DFT results

The (001) face of BaIrGe₃ in I4mm was studied in the study of adsorption in HSE06 (starting from r2SCAN's structures), where its ΔE_C* (HSE06) equals 3.08 eV.
The (112) face of CuGeAsTe in I2₁2₁2₁ was studied in the study of adsorption in HSE06 (starting from r2SCAN+rVV10's structures), where its ΔE_C* (HSE06) equals 3.41 eV.
Within the study of adsorption in HSE06 (starting from r2SCAN's structures), the (101) face of HfZr₂Ni₄Sb₄ in I4̄2m (slab: large) is found to have a ΔE_C* (HSE06) of 2.41 eV.
The (110) face of chalcopyrite AgGaS₂ in I4̄2d was studied in the study of adsorption in HSE06 (starting from r2SCAN+rVV10's structures), where its ΔE_C* (HSE06) equals 4.99 eV.